Computed values

reaction AlH2(OH)⁺(g) → AlH(OH)(g) + H⁺(g) / ωB97M-V//ωB97X-D3(BJ) (remark: not checked against measurements) / dissociation energy at 0 K 6.68 eV
gaseous SiCpF, name: (cyclopentadienyl)fluorosilicon / ωB97M-V//ωB97X-D3(BJ) / ground-state spin multiplicity 1
HfSi [Pnma], 0.2 at% Si above stoichiometry / PBEsol + dilute-defect thermodynamics (remark: the same calculation in r2SCAN missed its lab check on diffusion in compounds; a lower path may exist) / effective activation energy at 300 °C of diffusion by the Si antisite-vacancy pair, formation plus migration (along b) 3.47 eV / effective activation energy at 300 °C of diffusion by the Hf interstitial, formation plus migration (along b) 10.87 eV
YCu4Al8 [I4/mmm], structure optimized with r2SCAN / r²SCAN / product ρλ of resistivity and mean free path (constant mean free path, along a) 17.9 ×10⁻¹⁶ Ω m² / product ρλ of resistivity and mean free path (constant mean free path, along c) 16.5 ×10⁻¹⁶ Ω m² / product ρλ of resistivity and mean free path (constant mean free path, from the conductivity's mean over directions) 17.4 ×10⁻¹⁶ Ω m²
α-GeTe, interstitial Ti (Ti_i) / G0W0@r²SCAN + r²SCAN+rVV10 relaxation energies (remark: a lower state may be missing; spin-orbit coupling matters here, and is left out; less sure for a partly filled d or f shell; a charge may not be stable; not converged with the cell's size; not checked against measurements) / transition level above valence band (+4/+3) 0.11 eV
bare Pt(111), reaction [C5H7O2]* + Ru(tmm)(CO)3 → [C5H7O2]Ru(tmm)(CO)2* + CO (Ru(tmm)(CO)3 = tricarbonyl(trimethylenemethane)ruthenium) at a full inhibitor layer of acetylacetone (enol) (bound by Hacac → C5H7O2* + ½ H2; 2.4 per nm²), 1.67 nm² cell, gas at 10 Pa / transition-state theory on optB88-vdW//r²SCAN+rVV10 (remark: not checked against measurements; an unconfirmed saddle; with estimated vibrations) / log10 of the net rate per site in s⁻¹, ignoring competing reactions (150 °C) -13.8 / log10 of the net rate per site in s⁻¹, ignoring competing reactions (250 °C) -11.5 / log10 of the net rate per site in s⁻¹, ignoring competing reactions (350 °C) -9.9
gas-phase reaction [La(iPr)3]2 → 2 La(iPr)3 / a collision-limit estimate on ωB97M-V//PBE0-D3(BJ) (remark: not checked against measurements) / log10 of an upper bound on the high-pressure rate constant in s⁻¹ (200 °C) 1.8 / log10 of an upper bound on the high-pressure rate constant in s⁻¹ (300 °C) 5.0 / log10 of an upper bound on the high-pressure rate constant in s⁻¹ (400 °C) 7.2
a-InGaZnO4 model prepared by cooling at 3 K/ps, Ga atom (with a share of the trapped electrons; neighbours O at 1.87, 1.87 and 1.98 Å; nearest metal In at 2.60 Å; 1.51 Å from the defect) at an O vacancy holding one H (charge -1; as H on metal; the missing O was bonded to 2 In and 1 Ga; nearest metals Ga at 1.5 Å, In at 1.8 Å, In at 2.3 Å, Zn at 3.1 Å and Zn at 3.2 Å) / r²SCAN (remark: not checked against measurements; a learned potential made the glass; it may ionize in a larger cell; metals trap two of the electrons, and in HSE06 such forms are almost never as stable as charge +1; without the cell's charged background, about 0.2 eV higher per unit of positive charge; with the core hole its sign may differ) / initial-state Ga 1s binding-energy shift (relative to its element's mean in the defect-free film) 0.02 eV / initial-state Ga 1s binding-energy shift (relative to the same atom without the defect) 0.05 eV